First-principles data

Ge2CSi3N8 (Pm) | PBE+D2 (remark: doubtful: it includes the strain energy of another functional's geometry) | enthalpy of mixing ΔH_mix from the Pm end members Ge3Si3N8 and C3Si3N8: -6.526 meV atom⁻¹